Computed values

- symmetric (101)[010] tilt boundary of a β-Sn bicrystal: r²SCAN (remark: this method missed its lab check; r2SCAN puts another bulk phase lower; may depend on the cell's size; sensitive to the k-points) excess volume per area -0.05 Å